Calculations on a Zn atom (bonded to 5 O; to 4 O without the defect; 2.51 Å from the defect) at an O vacancy holding two H (charge +2; as one H on metal and a hydroxyl; the missing O was bonded to 2 Ga and 1 Zn; nearest metals Ga at 1.8 Å, Ga at 1.9 Å, Zn at 2.6 Å, Zn at 3.2 Å and Ga at 3.4 Å) in amorphous In-Ga-Zn oxide (In:Ga:Zn = 1:3:6) with LAK on r²SCAN geometries (remark: such values missed their lab check; a learned potential made the glass) yield a QCC C_Q for Zn-67 of 10.3 MHz.
With HSE06 on r²SCAN geometries, we obtain for a Zn atom (bonded to 5 O at 2.02 to 2.20 Å) in non-crystalline In-Zn oxide of metal composition In:Zn = 1:1 (defect-free, quenched sample 6) (remark: such values missed their lab check; a learned potential made the glass) a QCC C_Q for Zn-67 of 24.6 MHz.
Calculations on a Zn atom (bonded to 4 O at 1.93 to 2.00 Å) in a-InGaZnO (In:Ga:Zn = 2:1:2) (defect-free, quenched sample 6) with r2SCAN (remark: such values missed their lab check; a learned potential made the glass) yield a QCC C_Q for Zn-67 of 10.8 MHz and an EFG tensor asymmetry of 0.45.
With LAK on r²SCAN geometries, we obtain for a Zn atom (bonded to 4 O; 3.33 Å from the defect) at interstitial H (charge -1; as a hydroxyl; nearest metals Zn at 2.5 Å, In at 2.5 Å, Zn at 2.6 Å, In at 2.7 Å and Zn at 2.7 Å) in amorphous In-Zn oxide (In:Zn = 1:3) (remark: such values missed their lab check; a learned potential made the glass; it may ionize in a larger cell; metals trap two of the electrons, and in HSE06 such forms are almost never as stable as charge +1) a QCC C_Q for Zn-67 of 20.4 MHz.
With r2SCAN, we obtain for a Zn atom (bonded to 4 O; 3.25 Å from the defect) at an O vacancy holding one H (charge +1; as H on metal; the missing O was bonded to 1 Ga and 2 Zn; nearest metals Ga at 1.7 Å, Zn at 1.9 Å, Zn at 2.1 Å, Ga at 3.2 Å and Zn at 3.2 Å) in non-crystalline Ga-Zn oxide of metal composition Ga:Zn = 1:5 (remark: such values missed their lab check; a learned potential made the glass) a QCC C_Q for Zn-67 of 47.0 MHz and an EFG tensor asymmetry of 0.27.
Calculations on a Zn atom (bonded to 3 O; to 4 O without the defect; 2.33 Å from the defect) at an O vacancy (charge 0; the missing O was bonded to 1 In and 3 Zn; nearest metals Zn at 1.6 Å, Zn at 2.1 Å, Zn at 2.3 Å, In at 2.6 Å and Zn at 3.3 Å) in non-crystalline In-Zn oxide of metal composition In:Zn = 1:5 with HSE06 on r²SCAN geometries (remark: such values missed their lab check; a learned potential made the glass) yield a QCC C_Q for Zn-67 of 53.3 MHz.
With r2SCAN, we obtain for a Zn atom (bonded to 3 O; to 4 O without the defect; 3.26 Å from the defect) at an O vacancy (charge +2; the missing O was bonded to 3 Zn; nearest metals Zn at 1.8 Å, Zn at 1.9 Å, Ga at 3.0 Å, Ga at 3.1 Å and Ga at 3.2 Å) in non-crystalline Ga-Zn oxide of metal composition Ga:Zn = 1:2 (remark: such values missed their lab check; a learned potential made the glass; includes a lasting rearrangement of the glass) a QCC C_Q for Zn-67 of 53.0 MHz and an EFG tensor asymmetry of 0.13.
Calculations on a Zn atom (bonded to 5 O; to 4 O without the defect; 2.65 Å from the defect) at interstitial H (charge -1; as a hydroxyl; nearest metals In at 2.3 Å, In at 2.5 Å, Zn at 2.5 Å, Zn at 2.6 Å and Zn at 2.7 Å) in a-InGaZnO (In:Ga:Zn = 2:1:3) with HSE06 on r²SCAN geometries (remark: such values missed their lab check; a learned potential made the glass; metals trap two of the electrons, and in HSE06 such forms are almost never as stable as charge +1) yield a QCC C_Q for Zn-67 of 14.7 MHz.